According to TASK, a V_N–H complex near the SiO2/polar GaN interface (5.9 Å into the GaN from interface 2, the N face, (000-1), of GaN against SiO2) (remark: one site in one model; one charge is only metastable; the passivant doesn't stay bonded at the defect; an unsure charge correction; its depth differs with its charge; the same calculation in HSE06 missed its lab check) has a +4/+2 CTL relative to the GaN VBM of -0.26 eV and a +3/+2 CTL relative to the GaN VBM of -0.81 eV.

According to TASK, a Ga vacancy near the interface of HfO2 on GaN(0001) (0.9 Å into the GaN from interface 1, the Ga face, (0001), of GaN against HfO2, at a site bonded to 3 N + 1 O) (remark: one site in one model; the same calculation in HSE06 missed its lab check) has a -2/-3 CTL relative to the GaN VBM of 1.55 eV.

According to HSE06, interstitial O near the interface of Al2O3 on GaN(0001) (3.2 Å into the GaN from interface 1, the Ga face, (0001), of GaN against Al2O3, bonded to 4 Ga at charge +2, bonded to 2 Ga + 1 N at charge 0) (remark: one site in one model; includes a wider rearrangement of the stack; the defect moves or rebonds away from this site; this method missed its lab check) has a +2/0 CTL relative to the GaN VBM of 1.19 eV, a trap depth below the GaN conduction band edge, +2/0 transition of 2.02 eV, a +2/0 trap level above the valence band edge of amorphous Al2O3 of 1.58 eV and an Ec − E(+2/0), amorphous Al2O3 of 3.85 eV.

At the r2SCAN level, a dangling bond on an N atom bonded to three Ga, near the Si3N4–GaN(1-100) interface (1.1 Å into the GaN from interface 2) (remark: one site in one model; the same calculation in HSE06 failed its lab check on Si and SiC) shows a 0/-1 CTL relative to the GaN VBM of 1.06 eV.